Simulation summary

Crystal	Symmetry	Case	Functional	Remark	Result
orthorhombic In4AlPSb4	Imm2, no. 44	(010) slab, 11.2 Å film	HSE06	-	mean NN distance 2.678 Å; separation of the film's two opposite outermost atomic planes 9.465 Å; shortest interatomic distance d_min 2.547 Å
V4Pt5Au	P4/mmm	(110) surface, 3.8 Å film	r²SCAN	-	mean NN distance 2.542 Å; separation of the film's two opposite outermost atomic planes 2.072 Å; shortest interatomic distance d_min 2.445 Å
Cd4HgS4Te	Cm	(010) surface, 6.3 Å film	HSE06	-	mean NN distance 2.519 Å; separation of the film's two opposite outermost atomic planes 5.102 Å; shortest interatomic distance d_min 2.450 Å
Rb2NaRhBr6	-	(10-10) film, about 13 Å thick (on the ordered crystal's own axes), with K for the outermost Rb	PBEsol	-	mean NN distance 2.696 Å; height difference Δz between the highest and lowest atoms 10.44 Å; substituent–host NN distance in the slab 3.233 Å
orthorhombic HfNiSi3	Cmmm, no. 65	(100) slab, 7.7 Å film	r²SCAN	-	mean NN distance 2.326 Å; separation of the film's two opposite outermost atomic planes 6.103 Å; shortest interatomic distance d_min 2.158 Å
tetragonal cadmium germanium nitride	I-42d, no. 122	(110) slab, 6.9 Å film	HSE06	-	mean NN distance 1.895 Å; separation of the film's two opposite outermost atomic planes 5.852 Å; shortest interatomic distance d_min 1.748 Å
rhombohedral Cd2Zn2Se3Te	R3m, no. 160	(11-20) slab, 10.5 Å film	HSE06	-	mean NN distance 2.528 Å; separation of the film's two opposite outermost atomic planes 9.076 Å; shortest interatomic distance d_min 2.396 Å
cubic RhIn2	Fm-3m, no. 225	(111) slab, 14.5 Å film	r²SCAN	-	mean NN distance 2.715 Å; separation of the film's two opposite outermost atomic planes 12.48 Å; shortest interatomic distance d_min 2.705 Å
orthorhombic MoPt2Ge3	Pmc2_1, no. 26	(110) slab, 10.1 Å film	r²SCAN	-	mean NN distance 2.481 Å; separation of the film's two opposite outermost atomic planes 9.912 Å; shortest interatomic distance d_min 2.448 Å
tetragonal Ti3Au4	I4/mmm, no. 139	(100) slab, 5.0 Å film	r²SCAN	doubtful	mean NN distance 2.700 Å; separation of the film's two opposite outermost atomic planes 3.515 Å; shortest interatomic distance d_min 2.602 Å
tetragonal Co3Pt5	P4/mmm, no. 123	(110) slab, 3.8 Å film	PBEsol	-	mean NN distance 2.476 Å; separation of the film's two opposite outermost atomic planes 1.892 Å; shortest interatomic distance d_min 2.442 Å
monoclinic K3LaF6	C2/m, no. 12	(010) slab, 6.7 Å film	HSE06	-	mean NN distance 2.390 Å; separation of the film's two opposite outermost atomic planes 5.535 Å; shortest interatomic distance d_min 2.235 Å
Au4In2SnSb	I4/mmm	(100) surface, 8.4 Å film	r²SCAN	-	mean NN distance 2.809 Å; separation of the film's two opposite outermost atomic planes 5.845 Å; shortest interatomic distance d_min 2.711 Å
hexagonal Hf2Fe3Sn	P6_3/mmc, no. 194	(10-10) slab, 13.1 Å film	PBEsol	-	mean NN distance 2.521 Å; separation of the film's two opposite outermost atomic planes 11.80 Å; shortest interatomic distance d_min 2.108 Å
orthorhombic Pt5Ag	Cmmm, no. 65	(010) slab, 11.8 Å film	r²SCAN	-	mean NN distance 2.766 Å; separation of the film's two opposite outermost atomic planes 9.891 Å; shortest interatomic distance d_min 2.753 Å
orthorhombic Mn5FeCo6	Cmmm, no. 65	(010) slab, 11.9 Å film	r²SCAN	-	mean NN distance 2.448 Å; separation of the film's two opposite outermost atomic planes 10.13 Å; shortest interatomic distance d_min 2.429 Å
Zr2ZnAl	-	thin film exposing the (010) face, about 8 Å thick (on the ordered crystal's own axes), with Mg for the outermost Al	PBEsol	-	mean NN distance 2.701 Å; height difference Δz between the highest and lowest atoms 7.451 Å; substituent–host NN distance in the slab 2.709 Å
BeCd2ZnS4	R3m	(11-20) surface, 3.8 Å film	HSE06	-	mean NN distance 2.244 Å; separation of the film's two opposite outermost atomic planes 2.657 Å; shortest interatomic distance d_min 2.007 Å
hexagonal ScInAl	P-6m2, no. 187	(11-20) slab, 9.3 Å film	r²SCAN	-	mean NN distance 2.846 Å; separation of the film's two opposite outermost atomic planes 7.519 Å; shortest interatomic distance d_min 2.682 Å
ZrSSe	Pmn21	sheet, 2 layers	HSE06+D3	-	mean NN distance 2.593 Å; height difference Δz between the highest and lowest atoms 9.504 Å; mean interlayer distance 6.317 Å
tetragonal Y2ScAg	P4/mmm, no. 123	(110) slab, 9.9 Å film	r²SCAN	-	mean NN distance 3.072 Å; separation of the film's two opposite outermost atomic planes 7.344 Å; shortest interatomic distance d_min 3.012 Å
tetragonal CaPt2AlGe	P4/nmm, no. 129	(100) slab, 8.2 Å film	r²SCAN	-	mean NN distance 2.584 Å; separation of the film's two opposite outermost atomic planes 6.832 Å; shortest interatomic distance d_min 2.418 Å
rhombohedral ZrTi3Te8	R-3m, no. 166	nanosheet, 2 layers	r2SCAN+D3(BJ)	-	mean NN distance 2.787 Å; height difference Δz between the highest and lowest atoms 10.40 Å; mean interlayer distance 6.907 Å
orthorhombic CsRbTlSb	Imm2, no. 44	(010) slab, 6.2 Å film	HSE06	-	mean NN distance 3.381 Å; separation of the film's two opposite outermost atomic planes 4.913 Å; shortest interatomic distance d_min 3.020 Å
monoclinic TiAlNb2C4	C2/m, no. 12	(010) slab, 4.6 Å film	r²SCAN	-	mean NN distance 2.134 Å; separation of the film's two opposite outermost atomic planes 3.151 Å; shortest interatomic distance d_min 2.049 Å
trigonal Mn2Co3Ge	P-3m1, no. 164	(10-10) slab, 3.5 Å film	PBEsol	-	mean NN distance 2.322 Å; separation of the film's two opposite outermost atomic planes 3.011 Å; shortest interatomic distance d_min 2.246 Å
orthorhombic FrCuO2	Cmcm, no. 63	(100) slab, 5.5 Å film	HSE06	-	mean NN distance 2.084 Å; separation of the film's two opposite outermost atomic planes 3.588 Å; shortest interatomic distance d_min 1.810 Å
orthorhombic YCoGe2	Cmcm, no. 63	(100) slab, 10.2 Å film	r²SCAN	-	mean NN distance 2.459 Å; separation of the film's two opposite outermost atomic planes 8.681 Å; shortest interatomic distance d_min 2.237 Å
Ba6CaMg	-	thin film exposing the (100) face, about 10 Å thick ({110} on the underlying tetragonal axes), with Y for the outermost Ca	PBEsol	-	mean NN distance 3.822 Å; height difference Δz between the highest and lowest atoms 6.394 Å; substituent–host NN distance in the slab 3.649 Å
tetragonal TiVGe	P4/nmm, no. 129	(100) slab, 10.6 Å film	r²SCAN	-	mean NN distance 2.543 Å; separation of the film's two opposite outermost atomic planes 9.175 Å; shortest interatomic distance d_min 2.461 Å
monoclinic Pd4AuIn	C2/m, no. 12	(100) slab, 12.6 Å film	r²SCAN	-	mean NN distance 2.763 Å; separation of the film's two opposite outermost atomic planes 11.10 Å; shortest interatomic distance d_min 2.732 Å
Ga4AlP5	R3m	(11-20) surface, 7.7 Å film	r²SCAN	-	mean NN distance 2.330 Å; separation of the film's two opposite outermost atomic planes 6.200 Å; shortest interatomic distance d_min 2.315 Å